DFT results

GGA-PBEsol gives a Ni_Pt center in Ga1 Mg1 Pt2 [P4/mmm, No. 123] (1 in 16) an energy of substitution of 0.91 eV.
r2SCAN+rVV10 predicts that a Mo_Ti center in ilmenite nickel titanium oxide [R-3, No. 148] (1 in 8) (remark: not the ground state; doubtful) has an energy of substitution of 4.39 eV.
r2SCAN+rVV10 predicts that Lu substituting for Mn in MnCo2Ge [Fm-3m] (1 in 8) has an energy of substitution of 0.62 eV.
vdW-DF2 predicts that a Pt_Si center in N2 Si1 [Pa-3, No. 205] (1 in 8) has an energy of substitution of 3.73 eV.
r²SCAN gives a Sb_Zn center in wurtzite-stannite Ag2ZnGeS4 (1 in 4) an energy of substitution of 2.87 eV.
BEEF-vdW gives Sb substituting for Pb (next to 2 S and 4 Se) in Pb5SSe4 [I4/m] (1 in 15) (remark: doubtful: it includes the strain energy of another functional's geometry) an energy of substitution of 1.44 eV.
r2SCAN+rVV10 predicts that an Al_In center in chalcopyrite In0.5Ga0.5Sb (1 in 8) has an energy of substitution of -0.02 eV.
MACE-MPA-0 (machine-learned potential) gives a Zn_Ni center in Al4 Mn1 Ni2 [R-3m, No. 166] (1 in 8) an energy of substitution of 1.39 eV.